Calculated properties

harmonic transition-state theory on RPBE//rev-vdW-DF2 run on the reaction Si2Cl6* → SiCl2SiCl3* + Cl* on Si-terminated CoSi2(111) precovered with 0.7 iPr-dad per nm², 1.49 nm² cell, iPr-dad: 1,4-diisopropyl-1,4-diazabutadiene (remark: may be too fast, as any rise to the separated fragments isn't counted) finished: log10(s_r) at 300 °C, with s_r the reactive sticking coefficient without blocking by the layer = -21.9